Computed values

| crystal | space group | system | functional | remark | result |
|---|---|---|---|---|---|
| orthorhombic Ca2GaSi(010) surface | #38 | slab thickness = 6.6 Å | vdW-DF-cx | - | average DOS within approximately ±0.2 eV of the Fermi level 0.593 states/eV per atom |
| rhombohedral Fe3Te4 | #148 | substitutional chlorine impurity at the tellurium site (Cl_Te) (3-fold site), substituted fraction x = 1/16 | DFT-PBEsol | - | substitution energy -0.38 eV |
| hexagonal WMn2 | #194 | - | DFT-PBEsol | - | elastic stiffness c33 526.4 GPa; elastic stiffness c44 126.8 GPa; ν_VRH 0.319 |
| Sr2Au4GaAl3 | P-4m2 | neutral Ga-on-Al antisite (4-fold site), 30-atom cell | DFT-PBEsol | - | average DOS within approximately ±0.4 eV of the Fermi level 0.447 states/eV per atom |
| Ga2Al4N3As3 | P3m1 | neutral Ga vacancy (4-fold site), 36-atom cell, from the pure elements | PET-OMAD-S (machine-learned potential) | - | E_f 0.13 eV |
| monoclinic LaNiAl | #14 | - | AM05 | - | average DOS within approximately ±0.4 eV of the Fermi level 0.605 states/eV per atom |
| tetragonal Sr2Pd4GeAs3 | #115 | neutral vacancy on the palladium sublattice (V_Pd) (site 1 of 3), 30-atom simulation cell, with respect to the elemental phases | BEEF-vdW | doubtful: it includes the strain energy of another functional's geometry | E_f 0.97 eV |
| trigonal RbCrVCl6(11-20) surface | #149 | slab thickness = 6.2 Å | hybrid DFT (HSE06) | - | computed band-gap energy 2.32 eV |
| NbW4Mo | Amm2 | - | hybrid DFT (HSE06) | - | computed band-gap energy 0.00 eV |
| In8Sn3 | C2/m | (100) surface, 5.1 Å film | DFT (r2SCAN) | - | avg. NN distance r_NN 3.115 angstrom; height difference between the highest and lowest nuclei in the film 4.037 angstrom; smallest interatomic separation 3.062 angstrom |
| MnPtCuAl | - | slab model of the (110) surface, ~11 Å thick, outermost Al replaced by Cd | DFT-PBEsol | - | work function Φ 4.58 eV |
| SiAs | - | neutral As-on-Si antisite (site 2 of 3) in a sheet, 36-atom cell | DFT (r2SCAN) | - | out-of-plane distance between the outermost atoms 4.876 angstrom; mean outward relaxation of the nearest neighbours around the defect 0.134 angstrom; maximum displacement of a host atom from its unrelaxed position 0.200 angstrom |